Computed values

aqueous cleavage of the Si-O bond of SiF2-O in the ring SiF2O(SiH2O)3 (a cluster model of SiO2) by water, 3 additional explicit water molecules, pure water, associative mechanism / ωB97M-V/SMD//B3LYP-D4 (remark: this method missed its lab check; the change with temperature is unreliable) / activation free energy at 80 °C (largest rise from the reactants or any earlier minimum): 55.3 kJ/mol / decadic logarithm of the Eyring–Polanyi rate per bond in s⁻¹ at 80 °C in neat water: 4.7 / activation free energy at 160 °C (largest rise from the reactants or any earlier minimum): 69.7 kJ/mol / decadic logarithm of the Eyring–Polanyi rate per bond in s⁻¹ at 160 °C in neat water: 4.5